{"compound": "ErV2Al20", "space_group": "Fd-3m", "method": "DFT (r2SCAN)", "N_5d(EF) of Er in states/(eV·Er atom)": 0.47, "N_3d(EF) of V in states/(eV·V atom)": 0.77, "N_3p(EF) of Al in states/(eV·Al atom)": 0.18}
{"compound": "Sc3RhAg2", "space_group": "Cmmm", "method": "DFT (r2SCAN)", "N_3d(EF) of Sc in states/(eV·Sc atom)": 0.75, "N_4d(EF) of Rh in states/(eV·Rh atom)": 0.31, "N_4d(EF) of Ag in states/(eV·Ag atom)": 0.075}
{"compound": "Ti2RhSn", "space_group": "P4/mmm", "method": "DFT (r2SCAN)", "N_3d(EF) of Ti in states/(eV·Ti atom)": 0.73, "N_4d(EF) of Rh in states/(eV·Rh atom)": 0.42, "N_5s(EF) of Sn in states/(eV·Sn atom)": 0.020, "N_5p(EF) of Sn in states/(eV·Sn atom)": 0.19}
{"compound": "La6SbTe3S2", "space_group": "C2/m", "method": "r2SCAN+rVV10", "N_5d(EF) of La in states/(eV·La atom)": 0.71, "N_4f(EF) of La in states/(eV·La atom)": 0.14, "N_5s(EF) of Sb in states/(eV·Sb atom)": 0.004, "N_5p(EF) of Sb in states/(eV·Sb atom)": 0.089, "N_5s(EF) of Te in states/(eV·Te atom)": 0.002, "N_5p(EF) of Te in states/(eV·Te atom)": 0.069}
{"compound": "ScFe6Ge6", "space_group": "P6/mmm", "method": "DFT (r2SCAN)", "N_3d(EF) of Sc in states/(eV·Sc atom)": 0.91, "N_3d(EF) of Fe in states/(eV·Fe atom)": 0.51, "N_4s(EF) of Ge in states/(eV·Ge atom)": 0.036, "N_4p(EF) of Ge in states/(eV·Ge atom)": 0.16}
{"compound": "MgZn6Ga12", "space_group": "R-3", "method": "DFT (r2SCAN)", "N_3d(EF) of Zn in states/(eV·Zn atom)": 0.012, "N_4s(EF) of Ga in states/(eV·Ga atom)": 0.086, "N_4p(EF) of Ga in states/(eV·Ga atom)": 0.32}
{"compound": "Zr6PtAl2", "space_group": "P-62m", "method": "DFT (r2SCAN)", "N_4d(EF) of Zr in states/(eV·Zr atom)": 1.10, "N_5d(EF) of Pt in states/(eV·Pt atom)": 0.17, "N_3p(EF) of Al in states/(eV·Al atom)": 0.35}
{"compound": "Na2PaIrO6", "space_group": "C2/m", "method": "DFT (r2SCAN)", "N_6d(EF) of Pa in states/(eV·Pa atom)": 0.093, "N_5f(EF) of Pa in states/(eV·Pa atom)": 0.23, "N_5d(EF) of Ir in states/(eV·Ir atom)": 1.54, "N_2p(EF) of O in states/(eV·O atom)": 0.17}
{"compound": "TiVW2", "space_group": "Immm", "method": "DFT (r2SCAN)", "N_3d(EF) of Ti in states/(eV·Ti atom)": 1.17, "N_3d(EF) of V in states/(eV·V atom)": 1.10, "N_5d(EF) of W in states/(eV·W atom)": 0.50}
{"compound": "V4Mo5", "space_group": "C2/m", "method": "DFT (r2SCAN)", "N_3d(EF) of V in states/(eV·V atom)": 0.66, "N_4d(EF) of Mo in states/(eV·Mo atom)": 0.31}
{"compound": "Hf4Rh3Zn", "space_group": "I4/mmm", "method": "DFT (r2SCAN)", "N_5d(EF) of Hf in states/(eV·Hf atom)": 0.60, "N_4d(EF) of Rh in states/(eV·Rh atom)": 0.42, "N_3d(EF) of Zn in states/(eV·Zn atom)": 0.006}
{"compound": "YMnCoSi2", "space_group": "I-4m2", "method": "DFT (r2SCAN)", "N_4d(EF) of Y in states/(eV·Y atom)": 0.41, "N_3d(EF) of Mn in states/(eV·Mn atom)": 0.54, "N_3d(EF) of Co in states/(eV·Co atom)": 1.04, "N_3p(EF) of Si in states/(eV·Si atom)": 0.24}
{"compound": "La4Bi3Se", "space_group": "P2/c", "method": "r2SCAN+rVV10", "N_5d(EF) of La in states/(eV·La atom)": 0.47, "N_4f(EF) of La in states/(eV·La atom)": 0.080, "N_6s(EF) of Bi in states/(eV·Bi atom)": 0.002, "N_6p(EF) of Bi in states/(eV·Bi atom)": 0.084, "N_4p(EF) of Se in states/(eV·Se atom)": 0.036}
{"compound": "ordered Sc3PSe0.5S1.5", "space_group": "C2/m", "method": "DFT (r2SCAN)", "N_3d(EF) of Sc in states/(eV·Sc atom)": 0.67, "N_3p(EF) of P in states/(eV·P atom)": 0.048, "N_4p(EF) of Se in states/(eV·Se atom)": 0.055, "N_3p(EF) of S in states/(eV·S atom)": 0.050}
{"compound": "MgGaAlGe", "space_group": "Pm", "method": "DFT (r2SCAN)", "N_4s(EF) of Ga in states/(eV·Ga atom)": 0.075, "N_4p(EF) of Ga in states/(eV·Ga atom)": 0.27, "N_3p(EF) of Al in states/(eV·Al atom)": 0.17, "N_4s(EF) of Ge in states/(eV·Ge atom)": 0.047, "N_4p(EF) of Ge in states/(eV·Ge atom)": 0.28}
{"compound": "LaNi2Pt", "space_group": "R-3m", "method": "DFT (r2SCAN)", "N_5d(EF) of La in states/(eV·La atom)": 0.43, "N_4f(EF) of La in states/(eV·La atom)": 0.048, "N_3d(EF) of Ni in states/(eV·Ni atom)": 0.82, "N_5d(EF) of Pt in states/(eV·Pt atom)": 0.34}